Computed values

When tetragonal VAu₈(001) surface in I4/mmm (6.0 Å thick) is calculated with r2SCAN (remark: not the ground state), the net moment is 0.4 μB/atom.
We ran PBEsol on Ca replacing Mg in rhombohedral MgCd₃Zn₂O₆ in R3 (sublattice concentration 1/4) and found that its substitution energy is -0.8 eV.
When orthorhombic Mn₂CoCu₃Ni₂ in Fmmm is calculated with BEEF-vdW, the density of states within about 0.4 eV of the Fermi level is 0.681 states/eV per atom, the spin polarisation near the Fermi level is -26.35 %, the largest spin moment on one atom is 3.523 μB and the energy of mixing from MnCo2Ni and MnCu2Ni in the P4/mmm structure is 5.874 meV/atom.
We ran r2SCAN on tetragonal Mg₈Ga in I4/mmm and found that its density of states within about 0.4 eV of the Fermi level is 0.366 states/eV per atom.